Simulation summary

- non-crystalline In₂O₃, O atom (bonded to 3 In; to 4 In without the defect; 3.02 Å from the defect) at an O vacancy (charge 0; the missing O was bonded to 4 In; nearest metals In at 1.9 Å, In at 2.1 Å, In at 2.3 Å, In at 2.8 Å and In at 3.9 Å): LAK on r²SCAN geometries (remark: such values missed their lab check; a learned potential made the glass; the structure isn't a minimum in HSE06; it may ionize in a larger cell) ¹⁷O quadrupole coupling constant (C_Q) 4.35 MHz
- reaction NiCp2* → Ni(Cp)* + (Cp)* on Ni/Si-terminated NiSi(111) precovered with 5.2 Cl per nm², 1.54 nm² cell: RPBE//rev-vdW-DF2 (remark: the layer rearranges into a higher form than its reference, and a lower one may exist; the search may have missed a lower arrangement of the layer; DFT didn't follow the whole path; the clean surface's value is doubtful) E_TS(covered) − E_TS(clean), both relative to the gas phase 1.94 eV
- cubic AlNb₃ (Pm3̄n), freestanding (100) thin film (t = 1.5 nm), 11 atomic layers, both faces Al/Nb-terminated, 300 K, current along the less conductive in-plane <100> axis, by projection on atomic spheres: r²SCAN (remark: magnetic here, unlike the bulk, perhaps spuriously; functionals differ widely on its moments) relative contribution of atomic layer 7 from the top (aluminum and niobium) to the ballistic conductance 13.8 %, proportion of the total ballistic conductance G_bal in atomic plane 8 from the top (a plane of niobium) 7.1 %, relative contribution of atomic layer 9 from the top (aluminum and niobium) to the ballistic conductance 9.4 %, proportion of the total ballistic conductance G_bal in atomic plane 10 from the top (a plane of niobium) 4.7 %, relative contribution of atomic layer 11 from the top (aluminum and niobium) to the ballistic conductance 11.4 %
- otherwise H-covered Si(111), reaction Si3H8(g) → SiH(SiH3)2* + H* (dissociative adsorption) at two neighbouring top atoms (bare Si and bare Si), 1.15 nm² cell: r²SCAN+rVV10 bond distance of the new Si-Si bond in the product state 2.36 Å, bond distance of the new H-Si bond in the product state 1.49 Å
- glassy GeS₂, one HF molecule, at one cell's bottleneck, centred 2.38 Å from the nearest atom of the undisturbed glass, closest contact H to S 2.01 Å: r²SCAN+rVV10 (remark: a learned potential made the glass) length of the activated jump 2.6 Å, maximum host-atom displacement between the endpoints of the migration step 1.1 Å, migration energy E_m for that individual jump from its shallower side, computed with coarser settings 0.02 eV, E_m of that single hop from its lower-energy site (coarser settings) 0.19 eV
- adsorbate-free RuAl(110), ordered monolayer of the phosphonic acid C6H7O3P (R-PO(OH)2 → RPO3* + H2, R = phenyl), 3.19 molecules per nm², 2 per cell: r²SCAN+rVV10 on rev-vdW-DF2 geometries (remark: not checked against measurements; r2SCAN+rVV10's magnetism here may be an artefact) work function of the surface without the monolayer 4.82 eV
- pristine (110) facet of Nb, ordered monolayer of the phosphonic acid C18H39O3P (R-PO(OH)2 → RPO3H* + ½ H2, R = octadecyl): optB88-vdW on rev-vdW-DF2 geometries (remark: this kind of calculation missed its lab check) optimal packing density among 3.72, 4.34 and 5.21 (lowest energy per molecule) 3.72 molecules/nm²
- reaction of the NH₂O⁻ anion with SiH₂(OH)–GeH₃ (model compound for SiGe) that cleaves the Si–Ge linkage in water, 3 further explicit waters, etchant at 1 mol/L, associative path: LC-ωPBE-D3(BJ)/SMD//B3LYP-D4 (remark: this method missed its lab check; ωB97M-V's barriers for Ge and SiGe are far above those from measured etch rates) activation free energy at 25 °C (largest rise from the reactants or any earlier minimum) 30.7 kJ/mol, log10 k (Eyring, per bond, k in s⁻¹, 25 °C, 1 M etchant) 7.4
- Be and Hf co-doped wurtzite AlN (12.5% and 12.5% of cation sites, respectively), stress-free, one quasi-random Al36Be6Hf6N48 cell, uniform polarization reversal through the layered hexagonal structure: HSE06 on r²SCAN+rVV10 geometries (remark: not checked against measurements) polarization reversal barrier 165.5 meV per formula unit
- a single Ir adatom on Ni(100): RPBE distance to the closest Ni atom at the transition state for the easiest surface hop 2.27 Å, z_TS − z_top(clean) for the lowest-barrier hop 1.74 Å, net atomic charge from Bader analysis at the saddle of the easiest hop -0.32 e, Hirshfeld spin moment (absolute value) of the diffusing adatom at the top of the lowest hopping barrier 1.63 Bohr magnetons
- monoclinic HfO2 (P21/c), Al on Hf's site next to Ta on Hf's site, charge -1, spin 1/2, about C1 symmetry: DD-PBE0 on HSE06 geometries sum of Al atomic spin populations 0.00 electrons, sum of Hf atomic spin populations 0.10 electrons, sum of O atomic spin populations 0.26 electrons, sum of Ta atomic spin populations 0.65 electrons
- O diffusion along the coincident-site Ru(0001)/TiN(111) heterointerface (N-terminated TiN), matched at 16:13 surface cells, rotated by 13.9°, TiN strained by 0.3% and 0.3%: r²SCAN (remark: this method missed its lab check; an idealized interface; some host atoms leave their sites in the lowest form) O interstitial migration barrier along [21̄1̄0] 1.98 eV, O interstitial migration barrier along [011̄0] 1.98 eV
- WCl* → W* + Cl* on Si-terminated tetragonal WSi₂(112) with 14.5 preadsorbed O atoms per nm², 1.24 nm² cell: RPBE//rev-vdW-DF2 (remark: the surface itself rearranges; the layer rearranges into a higher form than its reference, and a lower one may exist; the layer has a lower arrangement that the search missed; the barrier may be too high, as the path starts above the reactants' lowest state; may include a further rebuilding of the surface; no saddle, and the path may rise further) energy of the highest point on the proposed path relative to the adsorbed reactant 1.21 eV
- Sn substituting for Cu at the coincidence interface of Al-terminated θ-CuAl2(001) with TiN(001), one solute atom per 0.72 nm², matched at 1:4 surface cells, rotated by 0°, TiN strained by 0.3% and 0.3%: r²SCAN (remark: not checked against measurements; an idealized interface, with no sites tried inside the TiN) impurity segregation energy to the cleaved TiN face from substitutional solution in bulk CuAl₂ (negative favours segregation) -0.57 eV
- heavily doped InP (F-43m) with 3.12% substitution of In by Hg ([Hg] = 6.1×10²⁰ cm⁻³), periodic array of neutral dopants, at the undoped r2SCAN+rVV10 lattice, no spin-orbit coupling: r²SCAN (remark: not checked against measurements) rms hole–impurity matrix element times supercell volume at momentum transfer 0.53 Å⁻¹, 0.23 eV from the band edge 80 eV Å³
- wurtzite GaN (P6₃mc), Mn_Ga–P_N center, charge +1, spin 3/2, about Cs symmetry, nucleus: Ga with 3 N at 1.92 to 1.93 Å and 1 P at 2.25 Å, 3.72 Å from the atom with the most spin, mean of 2 alike: HSE06 (remark: the isotropic part lacks core polarization) gallium-69 hyperfine parameter along the principal axis of weakest coupling 11.4 MHz, intermediate-magnitude principal value of the ⁶⁹Ga hyperfine tensor 11.4 MHz, ⁶⁹Ga principal hyperfine coupling constant (largest in magnitude) 15.4 MHz